Calculated properties

clean In2O3(111) surface of the bixbyite phase, top In atom (originally bonded to 5 O) carrying 1 OiPr (the surface has 1 H on its O atoms), simulation cell with a 1.78 nm² cross-section parallel to the surface by r2SCAN+rVV10 (remark: a state may be metastable) → outward displacement of the In atom -0.06 Å, number of bonds still linking the In atom to the surface 4
amorphous In-Ga oxide (In:Ga = 1:1), In atom (bonded to 5 O; 3.86 Å from the defect) at interstitial H (charge -1; as a hydroxyl; nearest metals In at 2.4 Å, Ga at 2.6 Å, In at 2.8 Å, Ga at 3.1 Å and Ga at 3.3 Å) by r2SCAN (remark: such values missed their lab check, which had only other elements; a learned potential made the glass; metals trap two of the electrons, and in HSE06 such forms are almost never as stable as charge +1) → ¹¹⁵In nuclear quadrupole coupling constant (C_Q) -165 MHz, asymmetry parameter η of the electric field gradient tensor 0.32
β-Ga2O3 (C2/m, No. 12), substitutional Hf impurity at the Ga site complexed with an O monovacancy (Hf_Ga–V_O), Ga site with 6 O at avg. 2.00 Å and O site with 4 Ga at avg. 2.01 Å, spin moment 1 μB for charge +2 and 0 μB for charge +1, metastable state at charges +2 and +1 by DD-r2SCAN (remark: one charge is never the lowest (negative U); the pair isn't bound at some charges; the host also self-traps holes; such values missed their lab check) → free-to-bound emission linewidth at 0 K (hole capture in charge state +1) 0.51 eV
CH3CH2CHC* → CH3CHCHC* + H* on Co/Si-terminated CoSi2(110) by rev-vdW-DF2 (remark: not checked against measurements) → reaction energy relative to isolated adsorbed species, without coadsorbate interactions 0.20 eV
SiO2/Si(110) stack, Si atom (bonded to 4 O at 1.59 to 1.63 Å; bonded to the added O; 4.3 Å into the amorphous SiO2 from the interface) at a Si dangling bond (backed by three O) with added OH (charge 0; 4.5 Å into the amorphous SiO2 from the interface) in a stack by r2SCAN ΔSCF on HSE06 geometries (remark: atoms' shifts narrowly missed their lab check; one small model of the interface; the frozen core made Si's shifts 12% too large in test molecules; includes this model's interface dipole) → ΔBE(Si 2p) vs. the interior mean of defect-free Si 3.48 eV
gaseous NbOF2, name: difluorooxoniobium by binary-encounter-Bethe (BEB) theory on G0W0 levels//ωB97X-D3(BJ) (remark: not checked against measurements) → electron-impact TICS at 70 eV 7.88 Å², electron-impact TICS at 100 eV 8.21 Å², electron-impact TICS at 200 eV 7.26 Å², electron-impact TICS at 500 eV 4.66 Å², electron-impact TICS at 1000 eV 2.93 Å²
heavily Cl-doped γ-InSe (R3m), [Cl] = 3.4×10²⁰ cm⁻³ (2% of Se sites), bulk layered crystal, periodic array of neutral dopants, site bound to 3 In within the top half of its layer (z axis), at the pristine r2SCAN+rVV10 lattice, spin-orbit coupling not included by r2SCAN on r2SCAN+rVV10 geometries (remark: not checked against measurements) → number of free electrons donated by each dopant atom 1
hydrolytic cleavage of the zinc–tellurium bond of the ZnTe model compound Zn(OH)(H2O)2-TeH by H3O⁺ in aqueous acid, with 3 extra water molecules treated explicitly, 1 mol L⁻¹ etchant, via hydrolysis by r2SCAN-D4/SMD//B3LYP-D4 (remark: this method missed its lab check; includes the metal's uptake of water; the metal may hold too few waters) → Gibbs free energy of association of the separated reactants into the reactant complex at 25 °C -39.9 kJ mol⁻¹, Gibbs energy of activation Δ‡G from separated reactants (zinc–tellurium bond cleavage, T = 25 °C) 3.8 kJ mol⁻¹, ΔG of the product complex vs. separated reactants (25 °C) -18.4 kJ mol⁻¹
amorphous Ga-Zn oxide (Ga:Zn = 5:1), O atom (bonded to 3 Ga; 3.08 Å from the defect) at interstitial H (charge -1; as H on metal; nearest metals Ga at 1.6 Å, Ga at 2.1 Å, Ga at 2.5 Å, Ga at 3.0 Å and Ga at 3.7 Å) by LAK on r2SCAN geometries (remark: such values missed their lab check; a learned potential made the glass; usually not the lowest form at this charge; includes a lasting rearrangement of the glass) → C_Q(¹⁷O) 5.55 MHz
bare (0001)-oriented β-Si3N4 surface, surface Si atom (bonded to 3 N, and to C of the adsorbate; 0.2 Å below the adsorbate-free surface's top heavy atom) beside reacted SiMe3(NHSiMe3) (split into C5H16NSi2 (on N and Si) and CH3 (on Si)), surface coverage 0.67 nm⁻² by r2SCAN on r2SCAN+rVV10 geometries (remark: the surface is metastable, as it has a lower form; other products may be lower) → ground-state QTAIM charge of Si 2.98 e, Bader charge on Si in the core-hole state, including the charge of the hole 2.61 e
I⁻ coordination to aqueous [Ru(H2O)6]²⁺ forming [RuI(H2O)5]⁺ and releasing H2O by ωB97M-V/SMD//B3LYP-D4 with 12 explicit outer waters (remark: this method missed its lab check; the method's mean absolute error on like measurements is 2.5 log units; a structure keeps a stray imaginary mode) → log₁₀ K_bind (25 °C) 0.9, standard reaction free energy ΔG° at 25 °C -5.3 kJ mol⁻¹
the second intermediate in the aqueous cleavage of the Si-O bond of Si(NH2)(OH)2-OSiH3 (a cluster model of silicon oxynitride) by HO2⁻ (keeping its O-O bond), 3 further explicit waters, etchant at 1 mol/L, associative path; at this point: adduct by ωB97M-V/SMD//B3LYP-D4 → Si-O Wiberg bond order (bond to the leaving group) 0.64, IAO net charge q(Si) of the central atom 1.85 e, IAO-derived partial atomic charge on the O being displaced -1.03 e